DFT results

| Formula | Space group | System | Functional | Remark | Result | lab value |
|---|---|---|---|---|---|---|
| Fe3In2 | R-3m | - | DFT (PBEsol) | - | DOS within ~0.2 eV of EF 0.895 states/eV per atom; spin polarization near the Fermi level -50.48 %; largest local magnetic moment (spin contribution) 2.033 μ_B | - |
| tetragonal Zr₂Ta₃NbN₂ | P4mm | (001) biaxial strain, ε = -0.8% | N12 | - | DOS within ~0.2 eV of EF 0.644 states/eV per atom | - |
| rhombohedral Ge₂SiC | R-3m | - | DFT-LDA | - | DOS within ~0.2 eV of EF 0.198 states/eV per atom | - |
| rhombohedral Hf₅Sc₂N₃ | R-3m | using the Hf₅Tl₂N₃ cell parameters | r2SCAN meta-GGA | - | DOS within ~0.2 eV of EF 0.593 states/eV per atom | - |
| tetragonal Bi₂FeScO₆ | P4/mmm | - | OFR2 | doubtful | DOS within ~0.2 eV of EF 0.490 states/eV per atom; largest local magnetic moment (spin contribution) 1.757 μ_B | - |
| trigonal RuCo₂NiGe₂ | P3m1 | using the RuCo₂NiSi₂ cell parameters | HSE03 | - | DOS within ~0.2 eV of EF 0.274 states/eV per atom; spin polarization near the Fermi level 31.12 %; largest local magnetic moment (spin contribution) 1.460 μ_B | - |
| trigonal Ga₂AlN₂As | P3m1 | using the Ga₂AlN₂P cell parameters | r2SCAN+SOC | - | DOS within ~0.2 eV of EF 0.128 states/eV per atom | - |
| Y2Pt3PdAl2 | P3m1 | -1.5% uniaxial strain along [0001] | DFT (PBEsol) | - | DOS within ~0.2 eV of EF 0.532 states/eV per atom; total energy per atom referenced to zero strain 1.760 meV atom⁻¹; uniaxial stress σ (positive in tension) -2.145 GPa | - |
| rhombohedral AuAgCu₂In | R3m | - | HSE06 hybrid DFT | - | DOS within ~0.2 eV of EF 0.260 states/eV per atom | - |
| cubic Ga₄Sb₃N | Pm-3m | - | BEEF-vdW | doubtful | DOS within ~0.2 eV of EF 0.642 states/eV per atom | - |
| tetragonal MnGaGe | P4/nmm | (001) biaxial strain, ε = -1% | r2SCAN meta-GGA | - | DOS within ~0.2 eV of EF 0.350 states/eV per atom; spin polarization near the Fermi level 51.41 %; largest local magnetic moment (spin contribution) 2.542 μ_B | unstrained MnGaGe (Cu2Sb type, P4/nmm): ordered moment 1.66 μB (for Mn, M(I) site) |
| tetragonal Rb₂Cd₂SbBi | P4mm | using the Rb₂Cd₂AsBi cell parameters | DFT (PBEsol) | - | DOS within ~0.2 eV of EF 0.080 states/eV per atom; G_Hill 11.57 GPa; Young's modulus (Voigt–Reuss–Hill average) 30.83 GPa; elastic modulus C11 56.43 GPa; elastic modulus C12 17.62 GPa; elastic modulus C13 20.99 GPa | - |